First-principles data

Calculations on orthorhombic Cs$_{4}$Mg$_{3}$Cl$_{10}$ (space group No. 64) with r2SCAN+rVV10 yield a magnetic moment of 0.0 μB/atom. With r2SCAN, we obtain for hexagonal Nb$_{2}$PtAl$_{3}$ (space group No. 194) a magnetic moment of 0.0 μB/atom. Calculations on tetragonal NaZnAs (space group No. 129) with r2SCAN yield a magnetic moment of 0.0 μB/atom. With r2SCAN+rVV10, we obtain for Sr3PdAs2 (space group Pnma) a magnetic moment of 0.0 μB/atom.